Calculations on Y4PS3 (Pm-3m, no. 221) with r2SCAN meta-GGA yield a nearest-neighbour Y–P distance of 2.78 Å and a nearest-neighbour Y–S distance of 2.78 Å.

With r2SCAN+rVV10, we obtain for C15H15N3OS (P-1, no. 2) a nearest-neighbour H–O distance of 0.99 Å, a nearest-neighbour H–N distance of 1.02 Å, a nearest-neighbour C–H distance of 1.08 Å, a nearest-neighbour C–N distance of 1.30 Å, a nearest-neighbour C–O distance of 1.34 Å and a shortest C–C distance of 1.38 Å.

With r2SCAN+rVV10, we obtain for C11H16Cl2N2O2Zn (P-1, no. 2) a nearest-neighbour H–O distance of 0.97 Å, a nearest-neighbour N–H distance of 1.03 Å, a nearest-neighbour H–C distance of 1.08 Å, a nearest-neighbour N–C distance of 1.29 Å, a nearest-neighbour C–O distance of 1.31 Å and a shortest C–C distance of 1.38 Å.

Calculations on CsSmHgTe3 (Cmcm, no. 63) with r2SCAN+rVV10 yield a nearest-neighbour Hg–Te distance of 2.79 Å, a nearest-neighbour Sm–Te distance of 3.16 Å and a nearest-neighbour Cs–Te distance of 3.82 Å.

With r2SCAN meta-GGA, we obtain for Sc4C2SbS (P-6m2, no. 187) a nearest-neighbour Sc–C distance of 2.30 Å, a nearest-neighbour Sc–S distance of 2.64 Å and a nearest-neighbour Sc–Sb distance of 3.08 Å.

Calculations on KCu2TcCl8 (P-1, no. 2) with r2SCAN+U+rVV10 yield a nearest-neighbour Cu–Cl distance of 2.22 Å, a nearest-neighbour Tc–Cl distance of 2.33 Å and a nearest-neighbour K–Cl distance of 3.08 Å.

With r2SCAN meta-GGA, we obtain for Hf4NiGe (I422) a nearest-neighbour Ni–Ge distance of 2.66 Å and a nearest-neighbour Hf–Ni distance of 2.77 Å.

Calculations on Ti2AuAl3 (P63/mmc) with r2SCAN meta-GGA yield a shortest Al–Al distance of 2.52 Å, a nearest-neighbour Au–Al distance of 2.57 Å and a shortest Ti–Ti distance of 2.89 Å.

Calculations on Sc6In2CN (Fm-3m, no. 225) with r2SCAN meta-GGA yield a nearest-neighbour Sc–N distance of 2.24 Å, a nearest-neighbour Sc–C distance of 2.26 Å and a nearest-neighbour Sc–In distance of 3.18 Å.

Calculations on K3Na3CdBr8 (R-3m) with r2SCAN+rVV10 yield a nearest-neighbour Cd–Br distance of 2.81 Å, a nearest-neighbour Na–Br distance of 2.97 Å and a nearest-neighbour K–Br distance of 3.22 Å.

Calculations on TaMoFe4 (F-43m, no. 216) with r2SCAN meta-GGA yield a shortest Fe–Fe distance of 2.40 Å, a nearest-neighbour Mo–Fe distance of 2.83 Å and a nearest-neighbour Ta–Fe distance of 2.83 Å.

Calculations on Ce6Ru2Hg (C2/m, no. 12) with r2SCAN meta-GGA yield a nearest-neighbour Ce–Ru distance of 2.27 Å, a shortest Ce–Ce distance of 2.69 Å and a nearest-neighbour Ce–Hg distance of 3.17 Å.

Calculations on CdPdF4 (I4/mcm, no. 140) with r2SCAN meta-GGA yield a nearest-neighbour Pd–F distance of 1.99 Å and a nearest-neighbour Cd–F distance of 2.34 Å.

With r2SCAN meta-GGA, we obtain for Au8GaGe2 (P2/m, no. 10) a nearest-neighbour Au–Ge distance of 2.53 Å and a nearest-neighbour Au–Ga distance of 2.65 Å.

Calculations on Sc3CoAg2 (Cmmm, no. 65) with r2SCAN meta-GGA yield a nearest-neighbour Sc–Co distance of 2.75 Å and a nearest-neighbour Sc–Ag distance of 2.84 Å.

Calculations on Sc4Pd2Pt (R-3m, no. 166) with r2SCAN meta-GGA yield a nearest-neighbour Sc–Pd distance of 2.79 Å and a nearest-neighbour Sc–Pt distance of 2.83 Å.

Calculations on BaTi6O13 (P-1, no. 2) with r2SCAN meta-GGA yield a nearest-neighbour Ti–O distance of 1.80 Å and a nearest-neighbour Ba–O distance of 2.81 Å.

Calculations on Hf2Sb3Te (Cm, no. 8) with r2SCAN+rVV10 yield a shortest Sb–Sb distance of 2.87 Å, a nearest-neighbour Hf–Sb distance of 2.96 Å and a nearest-neighbour Hf–Te distance of 2.99 Å.

With r2SCAN+rVV10, we obtain for Y2GaSb (Cmcm, no. 63) a shortest Ga–Ga distance of 2.68 Å and a nearest-neighbour Y–Sb distance of 2.99 Å.

With r2SCAN meta-GGA, we obtain for Y2Pd5Au5 (C2/m, no. 12) a shortest Au–Au distance of 2.80 Å, a nearest-neighbour Pd–Au distance of 2.85 Å and a nearest-neighbour Y–Pd distance of 2.85 Å.

With r2SCAN meta-GGA, we obtain for Na4Al3Ge3O12Cl sodalite a nearest-neighbour Ge–O distance of 1.74 Å, a nearest-neighbour Al–O distance of 1.75 Å, a nearest-neighbour Na–O distance of 2.31 Å and a nearest-neighbour Na–Cl distance of 2.71 Å.

Calculations on CaPb3I8 (R-3m) with r2SCAN+rVV10 yield a nearest-neighbour Ca–I distance of 3.14 Å and a nearest-neighbour Pb–I distance of 3.23 Å.

Calculations on C14H6Br4F4I2N6 (P-1, no. 2) with r2SCAN+rVV10 yield a nearest-neighbour H–N distance of 1.01 Å, a nearest-neighbour C–H distance of 1.08 Å, a nearest-neighbour C–N distance of 1.31 Å, a nearest-neighbour C–F distance of 1.34 Å, a shortest C–C distance of 1.38 Å and a nearest-neighbour C–Br distance of 1.89 Å.

Calculations on Cs2HgBiH (P21/m, no. 11) with r2SCAN+rVV10 yield a nearest-neighbour Hg–H distance of 1.86 Å, a nearest-neighbour Hg–Bi distance of 2.88 Å and a nearest-neighbour Cs–H distance of 3.17 Å.